Computed values

trigonal NiCoFeMn(11-20) surface (space group P3m1), 6.1 Å slab
functional: PBEsol
remark: doubtful: the cells may differ in a second way, such as a distortion that only some of them made, so their differences needn't come from the stated change
vacuum work function: 4.14 eV

trigonal Y3AsS2(10-10) surface (space group P-3m1), 13.6 Å slab
functional: HSE06
vacuum work function: 3.41 eV

trigonal ZnPd2Mg6(11-20) surface (space group P-3m1), 4.6 Å slab
functional: PBEsol
vacuum work function: 3.54 eV

tetragonal Ru4MoHf5(110) surface (space group P4/mmm), 4.5 Å slab
functional: r2SCAN+D3(BJ)-ATM
vacuum work function: 4.00 eV

TaMoAs2 (space group P-3m1), (10-10) surface, 8.6 Å film
functional: r2SCAN
vacuum work function: 4.63 eV

rhombohedral TaZr3S8 (space group R-3m), nanosheet, N = 3 layers
functional: rVV10
vacuum work function: 5.45 eV

tetragonal MgCa4(110) surface (space group I4/m), 13.6 Å slab
functional: r2SCAN
vacuum work function: 2.86 eV

hexagonal Nb2TiC(10-10) surface (space group P6_3/mmc), 10.6 Å slab
functional: HISS
vacuum work function: 3.25 eV

orthorhombic NiPt5(010) surface (space group Cmmm), 5.8 Å slab
functional: PBEsol
vacuum work function: 5.73 eV

hexagonal In3CuIr2Mg3(10-10) surface (space group P-62m), 19.8 Å slab
functional: vdW-DF-cx
vacuum work function: 3.85 eV

hexagonal In2Se(0001) surface (space group P6_3/mmc), 22.5 Å slab
functional: PBEsol
vacuum work function: 3.60 eV

tetragonal Nb2Hf3C3N2(001) surface (space group I4/mmm), 11.3 Å slab
functional: r2SCAN+SOC
vacuum work function: 3.52 eV